Computed values

Formula	Space group	Functional	Result
Ti6TaIn3	P21/m	DFT (r2SCAN)	titanium 3d density of states at the Fermi energy per eV per titanium atom 0.78; tantalum 5d density of states at the Fermi energy per eV per tantalum atom 0.51; indium 5s density of states at the Fermi energy per eV per indium atom 0.008; indium 5p density of states at the Fermi energy per eV per indium atom 0.14
Ca2PtGa2	C2/m	DFT (r2SCAN)	rigidity modulus 24.2 GPa; tensile modulus 63.4 GPa; Poisson coefficient 0.31; density ρ 6.09 g/cm^3; inverse volume compressibility 54.4 GPa; Ranganathan–Ostoja-Starzewski anisotropy index 0.61
Sr2Ca6Au	Fm-3m	DFT (r2SCAN)	imaginary dielectric function ε2 (interband only) at 3 eV 2.3; imaginary dielectric function ε2 (interband only) at 5 eV 2.6
LuGa	Cmcm	DFT (r2SCAN)	reflectivity for light of wavelength 450 nm 42 %; reflectivity for light of wavelength 550 nm 50 %; reflectivity for light of wavelength 633 nm 49 %; reflectivity for light of wavelength 650 nm 49 %
SrZnIn4	Cmcm	DFT (r2SCAN)	strontium 4d density of states at the Fermi energy per eV per strontium atom 0.31; zinc 3d density of states at the Fermi energy per eV per zinc atom 0.009; indium 5s density of states at the Fermi energy per eV per indium atom 0.10; indium 5p density of states at the Fermi energy per eV per indium atom 0.27
MnCr4Te8	R-3m	r2SCAN+rVV10	ΔHf -0.42 eV/atom
CsCrP2Se2S5	C2	r2SCAN+rVV10	maximum local spin magnetic moment μ_spin within a sphere 2.74 μB
K2CdHfS4	P2/m	r2SCAN+SOC	SOC-induced valence-band spin splitting 0.00 meV; linear-in-k valence-band spin-splitting parameter 0.00 eV Å; SOC-induced conduction-band spin splitting 0.00 meV; conduction band spin splitting parameter αc 0.00 eV Å
Zr2CuN	Cmcm	DFT (r2SCAN)	spectral width of the hyperbolic regime 0.00 eV; avg. Im ε_inter for λ from 800 to 2500 nm 33
Ba2NiPd3Sb4	P-4m2	DFT (r2SCAN)	imaginary dielectric function ε2 (interband only) at 3 eV 7.6; imaginary dielectric function ε2 (interband only) at 5 eV 8.4
Na2SrOsO6	P21/c	r2SCAN shifted to the HSE06 gap	computed optical absorption onset relative to Eg 0.38 eV; photon energy hν at the 10 per micron onset of direct absorption 2.75 eV; direct optical absorption coefficient α at λ = 589 nm 0.00 per μm; ideal solar cell efficiency η (thickness L = 0.5 μm, direct absorption) 10.6 %
Nb3V2Ge3	P63/mcm	DFT (r2SCAN)	net magnetic moment μ 0.05 μ_B/atom